RPA@r2SCAN predicts that ordered Ba0.5Sr0.5TiO3 (Fm-3m, no. 225) (remark: doubtful: the cell and its end members may not have kept one structure) has an energy of mixing from SrTiO3 and BaTiO3 in the R-3c structure of 6.368 meV/atom.